O vacancy with 2 La in place of Hf and Zr beside it near the interface of orthorhombic Hf0.5Zr0.5O2(100) on amorphous SiO2, in orthorhombic Hf0.5Zr0.5O2, 0.3 Å from interface 1 / HSE06 (remark: one site in one model; a metastable level; this method missed its lab check) / transition level above valence band of orthorhombic Hf0.5Zr0.5O2 (0/-1) 4.99 eV / transition level above valence band of orthorhombic Hf0.5Zr0.5O2 (-1/-2) 4.69 eV